DFT-HSE06 gives interstitial N in a stack of amorphous HfO2 between TiN(001) electrodes (2.2 Å from the electrode's outer plane at interface 1, 8.6×10¹³ per cm²) (remark: one site in one model; the defect moves or rebonds away from this site; includes a wider rearrangement of the stack; only its sign was checked against measurements) a shift of the electron barrier (positive if the effective work function rises) of 0.69 eV.